{"compound": "BaTiO₃/KNbO₃ heterojunction on Ba₀.₅Pb₀.₅Sn₀.₅Ti₀.₅O₃(001)", "method": "a dielectric-dependent hybrid with spin–orbit coupling", "remark": "this method failed a lab check: barrier for electrons", "conduction band offset Ec(second layer) − Ec(first layer) [eV]": -0.340}
{"compound": "P-3m1 MgO2H2(0001) on F-43m SiC(111)B", "method": "r²SCAN+rVV10 with HSE06 band edges", "valence band offset Ev(film) − Ev(substrate) [eV]": -4.09, "conduction band offset Ec(film) − Ec(substrate) [eV]": 0.23}
{"compound": "AuSb₂ contact on 4H-SiC(0001̄)", "method": "r²SCAN with HSE06 band edges", "remark": "this method failed its lab check", "n-type Schottky barrier [eV]": 1.21, "p-type Schottky barrier [eV]": 1.93}
{"compound": "ScPd₃ contact on diamond(100)", "method": "r²SCAN with HSE06 band edges", "remark": "this method failed its lab check", "n-type Schottky barrier [eV]": 4.36, "p-type Schottky barrier [eV]": 0.94}
{"compound": "Tm₀.₅Zn₀.₅O₀.₉₁N₀.₂₃/4H-SiC", "method": "r²SCAN with hybrid band edges", "remark": "a learned potential made the glass; 4f levels left out", "valence band offset Ev(semiconductor) − Ev(insulator) [eV]": 1.068}
{"compound": "film of Fm3̄m HfO₂(110) on P4₂/n Ag₄SiO₄(111)", "method": "r²SCAN+rVV10", "work of interfacial separation [J m-2]": 1.48, "shortest interfacial contact distance [Å]": 2.05, "interface dipole potential [eV]": -1.00}
{"compound": "film of P3̄1c Ti₆O(0001) on Im3̄m Cs(111)", "method": "r²SCAN+rVV10", "work of interfacial separation [J m-2]": 1.00, "shortest interfacial contact distance [Å]": 3.50, "work function of the film minus that of the substrate [eV]": 2.73}
{"compound": "single-layer phosphorene supported on Rh(100)", "method": "r²SCAN+rVV10", "remark": "the sheet didn't stay whole", "ideal work of separation (unrelaxed) [J m-2]": 5.632, "interface distance d [Å]": 1.556, "WF of the contact [eV]": 5.211, "change in E_vac after adding the 2D layer [eV]": -1.096}
{"compound": "film of Pa3̄ RuTe₂(110) on Pm3̄m Ca₃PN(110)", "method": "r²SCAN+rVV10", "work of interfacial separation [J m-2]": 1.19, "shortest interfacial contact distance [Å]": 2.12, "interface dipole potential [eV]": 2.58}
{"compound": "B-type pentoxide-type Ta₂O₅(100) covered by Ga(010)", "method": "r²SCAN+rVV10 with HSE06 band edges", "n-type Schottky barrier [eV]": 0.54}
{"compound": "film of Pm3̄m NdHg(100) on Fm3̄m MnS(100)", "method": "r²SCAN+rVV10", "remark": "this method failed a lab check: work of separation", "work of interfacial separation [J m-2]": 1.82}
{"compound": "HfS₂/Bi₂Te₂S vdW heterojunction", "method": "r²SCAN+rVV10 with HSE06 band edges", "remark": "this method failed a lab check: barrier for holes", "valence band offset Ev(bottom layer) − Ev(top layer) [eV]": 1.160}